Calculations on SrRh2Bi2 (100) (#11) (9.6 Å thin film) with hybrid DFT (HSE06) (remark: doubtful: it includes the strain energy of another functional's geometry) yield a surface energy of 0.65 J/m2. Calculations on the (010) surface of HCdOF (Pmn21) (11.0 Å film) with hybrid DFT (HSE06) yield a computed band gap of 3.94 eV. Calculations on a neutral Sc vacancy in CaSc2SiN4 (Cmcm) (48-atom cell) with DFT (r2SCAN) (remark: doubtful: the moment doesn't fit the electron count, so bands are partly filled on this k-mesh) yield a net spin moment of the cell of 2.882 μB and a largest spin moment on one atom of 0.666 μB. With DFT-PBEsol, we obtain for the (001) surface of Sr2SnS3 (C2/c) (7.9 Å film) an ionization energy of 3.69 eV. With hybrid DFT (HSE06), we obtain for SbGaS2Te (#9) a computed widest gap near the Fermi level of 1.673 eV and a computed gap between filled and empty levels of 1.673 eV. With DFT (r2SCAN), we obtain for a neutral Cu vacancy (5-fold site) in MgLa2Cu3Zn4 (P-4m2) (30-atom cell) (remark: doubtful: the cells may differ in a second way, such as a distortion that only some of them made, so their differences needn't come from the stated change) a density of states within about 0.4 eV of the Fermi level of 0.646 states/eV per atom. With MACE-MPA-0 (machine-learned potential), we obtain for Hg3ZnS4 (Cm) a lowest optical phonon at the zone centre (negative if imaginary) of 25.14 cm⁻¹. Calculations on NbW4 (C2/m) with DFT (r2SCAN) yield a density of states within about 0.2 eV of the Fermi level of 0.371 states/eV per atom. With rVV10, we obtain for a gallium atom occupying a molybdenum lattice site (Ga(Mo)) in MoVSe2Te2 (#156) (1 in every 4 substituted) a density of states within about 0.4 eV of the Fermi level of 0.535 states/eV per atom, a spin polarisation near the Fermi level of -12.30 %, a net spin moment of the cell of 4.161 μB and a largest spin moment on one atom of 0.908 μB. With DFT (LDA), we obtain for FeIr6Pt (#123) a density of states within about 0.4 eV of the Fermi level of 1.184 states/eV per atom, a spin polarisation near the Fermi level of 12.87 % and a largest spin moment on one atom of 1.736 μB. With DFT (r2SCAN), we obtain for a neutral missing chromium atom (v(Cr)) in CrAg3S4 (#121) (32-atom host supercell) a mean outward shift of the defect site's first shell of neighbours of -0.185 Å and a largest shift of a host atom of 0.374 Å. With PET-OMat-S (machine-learned potential), we obtain for Cd substituting for Co in fluorite-type CoSi2 (Fm-3m) (1 in 16) a substitution energy of 3.77 eV. With WC, we obtain for Ta2NbWRu2 (Cmmm) (remark: doubtful: it includes the strain energy of another functional's geometry) a formation energy of -0.26 eV/atom. Calculations on Si substituting for Ge in Ni9Ge2As (P4/mmm) (1 in 8) with DFT (r2SCAN) yield a substitution energy of -0.73 eV. Calculations on La2CoPtGe4 (#38) with DFT-PBEsol yield a formation energy of -0.86 eV/atom. With WC, we obtain for a sulfur atom occupying a phosphorus lattice site (S(P)) in Zr4CuP (#124) (1 in every 4 substituted) a density of states within about 0.4 eV of the Fermi level of 0.905 states/eV per atom. With DFT-PBEsol, we obtain for HgSbP (11-20) (#156) (5.8 Å thin film) a surface energy of 0.45 J/m2. With DFT-PBEsol, we obtain for Ru4Cu3Al7 (P4/mmm) an elastic constant C33 of 275.5 GPa, an elastic constant C44 of 107.3 GPa and a Poisson's ratio (Hill average) of 0.270. With DFT-PBEsol, we obtain for a lead atom occupying an antimony lattice site (Pb(Sb)) in TiPd5Sb (#123) (1 in every 4 substituted) a density of states within about 0.4 eV of the Fermi level of 0.581 states/eV per atom. With DFT-PBEsol, we obtain for a vanadium atom occupying a germanium lattice site in germanium(IV) oxide (#87) (12.5% V substitution) a net spin moment of the cell of 1 μB and a largest spin moment on one atom of 0.792 μB. Calculations on NaCu3Hg2Ge2S8 (#5) with PET-MAD-S 1.6 (machine-learned potential) yield a formation energy of -0.48 eV/atom. Calculations on Li3LuBr6 (C2) with DFT (r2SCAN) yield a computed widest gap near the Fermi level of 5.048 eV and a computed gap between filled and empty levels of 5.048 eV. Calculations on a neutral arsenic-on-antimony antisite (As(Sb)) (site 3 of 4) in Ga8AsSb7 (#38) (32-atom supercell, elemental reference states) with hybrid DFT (HSE06) (remark: doubtful: it includes the strain energy of another functional's geometry) yield a formation energy of -0.29 eV. With DFT (r2SCAN), we obtain for a titanium atom occupying a vanadium lattice site (Ti(V)) (site 3 of 3) in Hf2Ta2V3C7 (#160) (16.7% Ti substitution) a lattice constant a of 3.120 Å, a lattice constant c of 53.02 Å, a mean distance from the doped site to its 6 nearest neighbours of 2.190 Å and a change in volume per atom of 0.847 %. Calculations on a germanium atom occupying an indium lattice site (Ge(In)) in SrIr2In2 (#139) (1 in every 10 substituted) with r2SCAN+SOC yield a density of states within about 0.4 eV of the Fermi level of 0.507 states/eV per atom. With hybrid DFT (HSE06), we obtain for LaNiGe2 (001) (#62) (15.7 Å thin film) (remark: doubtful: it includes the strain energy of another functional's geometry) a surface energy of 1.24 J/m2. Calculations on a tin atom occupying an antimony lattice site (Sn(Sb)) in Al2AsSb (#166) (1 in every 13 substituted) with r2SCAN+SOC (remark: doubtful: it includes the strain energy of another functional's geometry) yield a substitution energy of 0.31 eV. Calculations on BaPd2GaSb (100) (#129) (4.6 Å thin film) with DFT-PBEsol yield a density of states within about 0.2 eV of the Fermi level of 0.535 states/eV per atom. Calculations on a ruthenium atom occupying a cobalt lattice site (Ru(Co)) in L21 TaCo2Al (1 in every 16 substituted) with DFT-PBEsol yield a density of states within about 0.4 eV of the Fermi level of 0.552 states/eV per atom, a spin polarisation near the Fermi level of -0.09 %, a net spin moment of the cell of 14.31 μB and a largest spin moment on one atom of 1.060 μB. With DFT-PBEsol, we obtain for a neutral missing gold atom (v(Au)) (site 5 of 5) in MgAu14Al (#123) (32-atom supercell, elemental reference states) a formation energy of 0.66 eV. Calculations on La6InPb2 (#189) with r2SCAN+SOC yield a density of states within about 0.4 eV of the Fermi level of 1.291 states/eV per atom. With DFT-PBEsol, we obtain for Nb4VMn5 (110) (#123) (6.3 Å thin film) (remark: doubtful) a density of states within about 0.2 eV of the Fermi level of 1.015 states/eV per atom, a spin polarisation near the Fermi level of -38.81 % and a largest spin moment on one atom of 1.692 μB.